DFT results

[vdW-DF-cx] β-trisilicon tetranitride, P63/m before relaxation (remark: doubtful: it includes the strain energy of another functional's geometry): energy relative to the P31c structure = -3.35 meV/atom
[SevenNet-l3i5 (machine-learned potential)] Ge3N4 (I-43d): energy relative to the P31c structure = 55.47 meV/atom